DFT results

Task: estimate the PET-OMat-S (machine-learned potential) result for SrCa2LaRu [P4/mmm].
Answer: lowest optical phonon at the zone centre (negative if imaginary) -76.83 cm⁻¹

Task: estimate the PET-MAD-S 1.6 (machine-learned potential) result for Ta2V2C3 [R3m].
Answer: lowest optical phonon at the zone centre (negative if imaginary) 112.3 cm⁻¹